DFT results

Task: estimate the PET-OMAD-S (machine-learned potential) result for the (10-10) TaCu surface (space group R-3m) (t_film = 5.7 Å).
Answer: E_surf 2.0 J m-2

Task: estimate the RPBE result for a neutral Ti_{Ba} center in BaTiO3 (space group Pm) (supercell size: 30 atoms) (remark: doubtful: the moment doesn't fit the electron count, so bands are partly filled on this k-mesh).
Answer: total spin magnetic moment of the cell 1.338 μB and maximum spin magnetic moment on a single atom 0.885 μB

Q: What does PET-OMat-S (machine-learned potential) give for Mg2Cd2Te3Se (space group C2)?
A: The transverse sound velocity v_t of the polycrystalline aggregate is 1.690 km s⁻¹ and the θ_D from elastic constants is 175.3 K.

Task: estimate the r²SCAN result for a Cl_{O} center (1-fold site) in grattarolaite (Fe3PO7) (sublattice concentration 1/21) (remark: not the ground state).
Answer: total spin magnetic moment of the cell 44 μB and maximum spin magnetic moment on a single atom 4.127 μB

Task: estimate the r²SCAN result for Ti2GaAs3 (space group P-6m2).
Answer: density of states N(E) averaged over approximately E_F ± 0.2 eV 0.330 states/eV per atom

Q: What does PET-MAD-S 1.6 (machine-learned potential) give for the (001) rutile MgF2 surface (t_film = 7.5 Å)?
A: The E_surf is 1.2 J m-2.

Task: estimate the GGA-PBE result for the (111) surface of NiSi2 (space group Fm-3m) (12.4 Å film).
Answer: electron work function 4.6 eV
Measurements on NiSi2 (Fm-3m) find a work function of 5.03 eV.

Task: estimate the PET-OMat-S (machine-learned potential) result for Fe5PtNi4 (space group P4/mmm).
Answer: lowest optical phonon frequency at Γ (imaginary shown as negative) 57.75 cm⁻¹